According to DFT-HSE06, tetragonal CaIr2SiGe (#129) has a mean density of states in a window of roughly ±0.4 eV centred on E_F of 0.343 states/eV per atom. According to DFT-PBEsol, the neutral Pd self-interstitial in hexagonal YPd2Si (#194) (32 atoms/cell) has a mean density of states in a window of roughly ±0.4 eV centred on E_F of 0.510 states/eV per atom. According to DFT-r2SCAN, ZrFeCoIn (F-43m) (remark: doubtful: the average over energy may be far from the value at the Fermi level itself, and can even change the other way) has a mean density of states in a window of roughly ±0.4 eV centred on E_F of 0.423 states/eV per atom. According to DFT-HSE06, Pb substituting for Zr in AlB2-type ZrB2 (P6/mmm) (1 in 8) has a mean density of states in a window of roughly ±0.4 eV centred on E_F of 0.122 states/eV per atom. At the SCAN+rVV10 level, a substitutional Ga impurity at the B site (6-fold site) in hexagonal Ru2B3 (#194) (1 in every 24 substituted) shows a mean density of states in a window of roughly ±0.4 eV centred on E_F of 0.224 states/eV per atom. According to DFT-PBEsol, a neutral Hf vacancy (site 2 of 3) in Hf5Ga6 (Cmmm) (44-atom cell) has a mean density of states in a window of roughly ±0.4 eV centred on E_F of 0.514 states/eV per atom. According to BEEF-vdW, rhombohedral V2Nb3Ta2C7 (#160) has a mean density of states in a window of roughly ±0.4 eV centred on E_F of 0.435 states/eV per atom. According to rev-vdW-DF2, a neutral Sc vacancy (8-fold site) in Sc4Pt3Ga (R-3m) (32-atom cell) has a mean density of states in a window of roughly ±0.4 eV centred on E_F of 0.661 states/eV per atom. According to DFT-PBEsol, a substitutional P impurity at the C site (next to 5 Hf and 1 Zr) in tetragonal Hf3ZrC2N2 (#99) (1 in every 8 substituted) has a mean density of states in a window of roughly ±0.4 eV centred on E_F of 0.234 states/eV per atom. At the rVV10 level, trigonal Ge2BiInTe5 (#156) shows a mean density of states in a window of roughly ±0.4 eV centred on E_F of 0.336 states/eV per atom. At the SOGGA level, a substitutional Mo impurity at the W site (site 1 of 2) in monoclinic TaW4N5 (#8) (1 in every 12 substituted) shows a mean density of states in a window of roughly ±0.4 eV centred on E_F of 0.445 states/eV per atom. At the r2SCAN+SOC level, a substitutional Li impurity at the Pd site (site 2 of 4) in tetragonal MgHf2Pd9 (#123) (1 in every 18 substituted) shows a mean density of states in a window of roughly ±0.4 eV centred on E_F of 0.337 states/eV per atom. At the DFT-PBEsol level, a substitutional Sb impurity at the Sn site in hexagonal YRh2Sn (#194) (1 in every 8 substituted) shows a mean density of states in a window of roughly ±0.4 eV centred on E_F of 0.744 states/eV per atom. According to HISS, a substitutional Nb impurity at the Zr site (4-fold site) in orthorhombic Zr5Si2As (#69) (1 in every 20 substituted) has a mean density of states in a window of roughly ±0.4 eV centred on E_F of 0.597 states/eV per atom. At the TM level, hexagonal BaZnSn (#194) shows a mean density of states in a window of roughly ±0.4 eV centred on E_F of 0.398 states/eV per atom. According to r2SCAN+SOC, a substitutional La impurity at the Sr site (site 2 of 2) in monoclinic Sr2ZnAl3 (#8) (1 in every 8 substituted) has a mean density of states in a window of roughly ±0.4 eV centred on E_F of 0.359 states/eV per atom. According to DFT-HSE06, Fe3Co3Ni4 (P3m1) has a mean density of states in a window of roughly ±0.4 eV centred on E_F of 0.449 states/eV per atom, a spin polarization near the Fermi level of -54.20 % and a largest local magnetic moment (spin contribution) of 3.102 μB. According to DFT-r2SCAN, a neutral vacant Bi site (site 2 of 2) in monoclinic Sc4AsSbBi2 (#10) (32 atoms/cell) has a mean density of states in a window of roughly ±0.4 eV centred on E_F of 0.284 states/eV per atom. At the M06-SX level, a substitutional Sn impurity at the Zn site (5-fold site) in tetragonal CaZn2Al2 (#129) (x_Sn = 25%) shows a mean density of states in a window of roughly ±0.4 eV centred on E_F of 0.201 states/eV per atom. At the DFT-r2SCAN level, hexagonal SrPd2Al (#194) shows a mean density of states in a window of roughly ±0.4 eV centred on E_F of 0.416 states/eV per atom. According to DFT-HSE06, a substitutional Cu impurity at the Ag site in tetragonal Ru6IrAg (#123) (1 in every 4 substituted) has a mean density of states in a window of roughly ±0.4 eV centred on E_F of 0.871 states/eV per atom. According to optB88-vdW, a substitutional Zn impurity at the Cu site (site 2 of 5) in orthorhombic SrZrCu10 (#47) (1 in every 20 substituted) has a mean density of states in a window of roughly ±0.4 eV centred on E_F of 0.547 states/eV per atom. According to vdW-DF3-opt2, a substitutional Al impurity at the In site in cubic SrPt4In (#216) (1 in every 4 substituted) has a mean density of states in a window of roughly ±0.4 eV centred on E_F of 0.457 states/eV per atom. According to DFT-r2SCAN, Fe4CoNi3 (I4/mmm) has a mean density of states in a window of roughly ±0.4 eV centred on E_F of 0.756 states/eV per atom, a spin polarization near the Fermi level of -64.20 % and a largest local magnetic moment (spin contribution) of 2.981 μB. According to r2SCAN+rVV10, triclinic Pd3Se (#1) has a mean density of states in a window of roughly ±0.4 eV centred on E_F of 0.456 states/eV per atom. At the DFT-PBEsol level, a substitutional Sn impurity at the Bi site in cubic Pd6BBi2 (#225) (1 in every 8 substituted) shows a mean density of states in a window of roughly ±0.4 eV centred on E_F of 0.615 states/eV per atom. According to DFT-PBEsol, a substitutional In impurity at the Pt site in L12 Pt3Sn (1 in every 24 substituted) has a mean density of states in a window of roughly ±0.4 eV centred on E_F of 0.383 states/eV per atom. According to DFT-HSE06, a neutral vacant Zr site in cubic ZrAuCu4 (#216) (24 atoms/cell) has a mean density of states in a window of roughly ±0.4 eV centred on E_F of 0.331 states/eV per atom. At the HSE06+D3(BJ) level, trigonal HfTaSnS6 (#156) shows a mean density of states in a window of roughly ±0.4 eV centred on E_F of 0.188 states/eV per atom. At the DFT-HSE06 level, VNi2Si3 (R3m) shows a mean density of states in a window of roughly ±0.4 eV centred on E_F of 0.317 states/eV per atom. According to r2SCAN+rVV10, triclinic Sn3Ge4 (#1) has a mean density of states in a window of roughly ±0.4 eV centred on E_F of 0.079 states/eV per atom. At the DFT (LDA) level, Li5Sc3 (Cmmm) shows a mean density of states in a window of roughly ±0.4 eV centred on E_F of 1.184 states/eV per atom.